DFT results

bixbyite scandium oxide, V_Sc–Ca_Sc, in the lowest form on its migration path; r2SCAN meta-GGA (remark: the pair may not be bound; a rival form or path lies close; not checked against measurements); relaxation volume ΔV_rel of the -4 charge state, Fermi energy at the valence band edge: 19.7 Å^3; relaxation volume of the defect with charge -4, electron chemical potential at the CBM: 14.4 Å^3
La_Hf at the 180° domain wall on (010) in polar orthorhombic Hf0.5Zr0.5O2 (space group Pca2_1), with the tetragonal pattern kept and the polar layers in register, cations ordered in planes that alternate along c, at -1% biaxial strain across the polar axis, charge -1, defect at (0, 0, 0) of the non-polar parent's cell, one defect per 53 Å² of wall, wall moving with oxygen staying in its cation tetrahedron; LDA on r2SCAN+rVV10 geometries (remark: not checked against measurements; the wall slides freely from some places; uncorrected for its images' field, which can attract the wall); E_a for domain-wall motion past the defect (overall, easy direction): 0.533 eV; largest overall uphill energy for the domain wall to get past the defect, harder of the two directions: 0.662 eV
Si(001)-(2×1) slab with the remaining surface sites passivated by hydrogen, band of the antisymmetric Ge-H stretch of GeH3 bonded to Si (mixed with the antisymmetric Ge-H stretch of GeH3 bonded to Ge; 2 modes per cell) at the reacting site after the step Ge2H6(g) → GeH3* + GeH3* (at the two atoms of one dimer (bare Si and bare Ge)), 2.4 nm² cell; r2SCAN+rVV10 (remark: the product may have lower forms); average length of the stretching bonds: 1.530 Å; bond-parallel Cartesian force constant k_∥ between the two bonded atoms: 15.6 eV/Å²
shorted thin-film capacitor of wurtzite-structured ZnO(0001) with V-terminated VN(111) as top and bottom electrodes, 8 cation planes thick, rock-salt VN strained to fit the film, single domain; RPBE on r2SCAN+rVV10 geometries (remark: the same calculation in HSE06 missed its lab check; an electrode reconstructed; an interface reacted; carriers spilled into the film in r2SCAN+rVV10, so barriers and fields reflect a pinned band edge, not the interface); n-type Schottky barrier with polarisation pointing away from the interface: -1.04 eV; electron injection barrier at the electrode to which the polarization points: 0.01 eV; φ_Bp at the interface where P points from the electrode into the film: 1.95 eV; hole barrier Φ_h at the interface with positive bound polarization charge: 0.90 eV
the reaction Ta(CH3)3Cl2* → Ta(CH3)3Cl* + Cl* on Al-terminated Al3Ta(110) precovered with 5.0 C2H5 per nm², 1.4 nm² cell; optB88-vdW//rev-vdW-DF2 (remark: the same calculation in rev-vdW-DF2 missed its lab check on clean surfaces' barriers; the barrier may be too high, as the path starts above the reactants' lowest state; the layer rearranges into a higher form than its reference, and a lower one may exist; it binds differently on the clean surface); TS energy shift, covered minus clean surface, gas-referenced: 1.01 eV
monoclinic P21/c structure of HfO2 doped with lanthanum on 12.5% of the cation sites, compensated by vacancies on 3.12% of the O sites, the dopants filling adjacent cation planes in turn normal to the a axis of the polar phase, stress-free, Hf28La4O62 cell; r2SCAN meta-GGA; mean static dielectric constant at fixed strain: 19.6; smallest principal component of the clamped static dielectric tensor: 16.2; median principal value of the static relative permittivity tensor, constant strain: 20.4; largest principal static relative permittivity ε^S: 22.3
LaAlO3 in the amorphous state, one Kr atom; rev-vdW-DF2 on r2SCAN+rVV10 geometries (remark: not checked against measurements; a learned potential made the glass; in some cells a lower path may be missing, or what the saddle joins is unconfirmed, or the barrier is only a lower bound for its path); 5-cell median of the bottleneck energy on the easiest permeation path through the glass, relative to the permeant in vacuum: 4.27 eV
hydroxylated β-Ga2O3(010), with 5.8 terminal OH and 5.8 bridging OH per nm², reaction O-H* + Ta(NMe2)5 → O-Ta(NMe2)4* + HNMe2 (first ligand exchange), 1.37 nm² cell; ωB97M-V//r2SCAN+rVV10 (remark: r2SCAN+rVV10 missed its lab check on barriers; other bonds change too); activation energy of the reverse reaction starting from the adsorbed products: 0.71 eV